Calculated properties

We ran r2SCAN on silicon dioxide (space group Imma, No. 74) and found that its principal component of the electric field gradient at the silicon site is 0.75 ×10²¹ V/m² and its (Vxx − Vyy)/Vzz at the Si site is 0.00.

We ran r2SCAN on CaAl5 (space group P6/mmm, No. 191) and found that its principal component of the electric field gradient at the calcium site is 1.43 ×10²¹ V/m², its (Vxx − Vyy)/Vzz at the Ca site is 0.00, its magnitude of CQ(Ca) is 1.41 MHz and its highest-frequency Ca NQR line is 0.303 MHz.